First-principles data

- Hf3CuZn12 (P4/mmm): r²SCAN absorptive part of the interband relative permittivity at 3 eV 12, absorptive part of the interband relative permittivity at 5 eV 11
- Y2W2Ge2C (C2/m): r²SCAN absorptive part of the interband relative permittivity at 0.5 eV 35, absorptive part of the interband relative permittivity at 0.75 eV 30, absorptive part of the interband relative permittivity at 1 eV 22, absorptive part of the interband relative permittivity at 1.25 eV 21, absorptive part of the interband relative permittivity at 1.5 eV 20, absorptive part of the interband relative permittivity at 2 eV 16
- Ti3Mn (P4/mmm): r²SCAN absorptive part of the interband relative permittivity at 0.5 eV 78, absorptive part of the interband relative permittivity at 0.75 eV 68, absorptive part of the interband relative permittivity at 1 eV 38, absorptive part of the interband relative permittivity at 1.25 eV 23, absorptive part of the interband relative permittivity at 1.5 eV 20, absorptive part of the interband relative permittivity at 2 eV 23
- ScRuAuZn (Pmmm): r²SCAN absorptive part of the interband relative permittivity at 3 eV 19, absorptive part of the interband relative permittivity at 5 eV 6.1
- ZrZn2Ga3 (Cmmm): r²SCAN absorptive part of the interband relative permittivity at 0.5 eV 46, absorptive part of the interband relative permittivity at 0.75 eV 30, absorptive part of the interband relative permittivity at 1 eV 27, absorptive part of the interband relative permittivity at 1.25 eV 33, absorptive part of the interband relative permittivity at 1.5 eV 41, absorptive part of the interband relative permittivity at 2 eV 37
- YNiRh2Si2 (Imma): r²SCAN absorptive part of the interband relative permittivity at 3 eV 11, absorptive part of the interband relative permittivity at 5 eV 8.7
- Cu3SnS4 (P-43m): r²SCAN absorptive part of the interband relative permittivity at 3 eV 3.3, absorptive part of the interband relative permittivity at 5 eV 6.7
- La4Ni2In5 (P2/m): r²SCAN absorptive part of the interband relative permittivity at 3 eV 11, absorptive part of the interband relative permittivity at 5 eV 6.7